Crystal  Symmetry  System  Theory  Result
cubic BAs  F-43m  interstitial Ru  hybrid DFT (HSE06)  closest ruthenium–boron distance, charge state +1 1.98 Å; closest ruthenium–boron distance, charge state 0 2.14 Å; closest ruthenium–boron distance, charge state -1 2.13 Å
cubic BP  -  Ru interstitial  DD-RSH-CAM  closest ruthenium–boron distance, charge state +2 1.97 Å; closest ruthenium–boron distance, charge state +1 1.97 Å; closest ruthenium–boron distance, charge state 0 2.08 Å; closest ruthenium–boron distance, charge state -1 2.09 Å